FeRhPtNi (Pmmm) by DFT (PBEsol) => lattice constant a 3.598 Å, lattice constant b 3.746 Å, lattice constant c 3.822 Å, density 13.30 g/cm³, mean distance to the nearest neighbour 2.597 Å